Calculations on the (100) facet of tetragonal LaNi$_2$SnP (lanthanum nickel tin phosphide) (space group P4/nmm, no. 129) (film 10.6 angstroms in thickness) with vdW-DF-cx (remark: doubtful: it includes the strain energy of another functional's geometry) yield a γ$_{surf}$ of 1.48 J/m^2.
With GGA-PBEsol, we obtain for a (001) film of TaMoB (about 8 Å thick (on the ordered crystal's own axes)) an electronic DOS in a window of about ±0.2 eV centered on the Fermi energy of 0.703 states/eV per atom.
Calculations on a neutral vacancy on the Se sublattice (site 4 of 4) in trigonal ordered PtSe$_{1.6}$Te$_{0.4}$ (space group P-3m1, no. 164) (45-atom simulation cell) with GFN1-xTB (tight binding) yield an electronic DOS in a window of about ±0.4 eV centered on the Fermi energy of 0.367 states/eV per atom.
Calculations on monoclinic Ti$_3$Ta$_3$Si$_4$ (titanium tantalum silicide) (space group C2, no. 5) with HSEsol yield an electronic DOS in a window of about ±0.4 eV centered on the Fermi energy of 0.265 states/eV per atom.
Calculations on tetragonal CaCoSb$_2$ (calcium cobalt antimonide) (space group P4/nmm, no. 129) with HSE (remark: doubtful: it includes the strain energy of another functional's geometry) yield a formation enthalpy of -0.52 eV/atom.
With GGA-PBEsol, we obtain for a neutral K interstitial in Rb4KF5 (space group Immm) (30-atom cell, from the pure elements) a formation energy E$_f$ of 2.89 eV.
Calculations on the (100) facet of monoclinic Ge$_{11}$C (space group C2, no. 5) (film 12.2 angstroms in thickness) with LDA (remark: doubtful: it includes the strain energy of another functional's geometry) yield a γ$_{surf}$ of 0.76 J/m^2.
Calculations on monoclinic MnFeAu$_4$Pd$_3$ intermetallic (space group Cm, no. 8) with PET-OMat-S (machine-learned potential) yield a K$_0$ of 138 GPa.
With HSE, we obtain for the (110) facet of tetragonal Nb$_5$CrMn$_4$ intermetallic (space group P4/mmm, no. 123) (film 8.6 angstroms in thickness) (remark: doubtful) a work function φ of 4.38 eV.
Calculations on neutral interstitial C in trigonal Hf$_3$PtCu$_2$Zn$_3$ intermetallic (space group P31m, no. 157) (27-atom cell, chemical potentials of the pure elements) with r2SCAN+D3(BJ) (remark: doubtful: it includes the strain energy of another functional's geometry) yield a formation energy E$_f$ of -0.04 eV.
Calculations on Cd replacing Al in hexagonal AgAuAl$_2$O$_4$ (silver gold aluminum oxide) (space group P-6m2, no. 187) (1 out of 8) with r²SCAN (remark: doubtful: two programs disagree under PBEsol) yield a substitution energy E$_{sub}$ of 7.32 eV.
Calculations on tetragonal MnPd$_6$Bi intermetallic (space group P4/mmm, no. 123) with PBEsol+DMFT yield a largest long-lived d-shell local moment in the paramagnetic state of 4.213 Bohr magnetons and a largest equal-time local magnetic moment of any d shell of 4.280 Bohr magnetons.
Calculations on a neutral vacancy on the Cu sublattice (site 2 of 2) in tetragonal Cu$_3$AlS$_4$ (copper aluminum sulfide) (space group I-42m, no. 121) (40-atom simulation cell) with HSE yield an electronic DOS in a window of about ±0.4 eV centered on the Fermi energy of 0.535 states/eV per atom.
With GGA-PBEsol, we obtain for the (11-20) facet of rhombohedral ordered In$_{0.5}$Al$_{0.5}$Sb (space group R3m, no. 160) (film 11.2 angstroms in thickness) a γ$_{surf}$ of 0.51 J/m^2.
With HSE, we obtain for Ag replacing Pd in trigonal Zr$_3$PtPd$_2$Zn$_3$ intermetallic (space group P31m, no. 157) (1 out of 6) an electronic DOS in a window of about ±0.4 eV centered on the Fermi energy of 0.532 states/eV per atom.
With HSE, we obtain for the (001) facet of monoclinic VNiGe (vanadium nickel germanide) (space group P2$_1$/m, no. 11) (film 20.1 angstroms in thickness) (remark: doubtful: it includes the strain energy of another functional's geometry) a γ$_{surf}$ of 3.10 J/m^2.